Computed values

low-cristobalite SiO2(101) (single-silanol coverage: 4.9 nm⁻²), band of the symmetric O-H stretch of hydrogen-bonded OH2 bonded to La (one mode per cell) at the reacting site before the step La-O-H* + HfCl4 → La-O-HfCl3* + HCl (earlier: LaCp3 binds at O-H and loses Cp as CpH, then H2O replaces the grafted group's Cp with OH, releasing CpH (twice)), 1.6 nm² cell / DFT-PBEsol (remark: such values missed their lab check in r2SCAN+rVV10; other bonds also changed, which the equation doesn't show) / harmonic wavenumber: 3419 cm-1
pristine monoclinic HfO2(001), surface Hf atom (bonded to 5 O, and to O of the adsorbate; 0.8 Å below the adsorbate-free surface's top heavy atom; one of 2 alike) beside intact adsorbed O3, coverage 0.95 per nm² / HSE06 ΔSCF on r2SCAN+rVV10 geometries (remark: its lab check passed, but had no case like this; the surface is metastable, as it has a lower form; at best metastable, as a reacted form is lower; a bond of the surface opens; less sure for a transition metal in a compound) / core-level Hf 4f7/2 binding-energy shift (relative to the substrate's own line): 0.03 eV
Mo (Im-3m, #229), Ta_Mo + N_i defect complex, 108-site supercell, 3.55 Å apart, sharing 2 host neighbours, N beside 6 Mo / RPBE on rescaled r2SCAN geometries (remark: not checked against measurements) / binding energy (positive if they attract): 0.036 eV
Ru(EtCp)(dmpd) adsorbed on Ru(0001) precovered with 7.5 CO per nm², 1.59 nm² cell, dmpd: 2,4-dimethylpentadienyl / r2SCAN+rVV10//rev-vdW-DF2 (remark: the same calculation in rev-vdW-DF2 missed its lab check on clean surfaces) / adsorption energy (negative if bound): -2.26 eV / change in adsorption energy from the clean surface (positive if weaker): -0.33 eV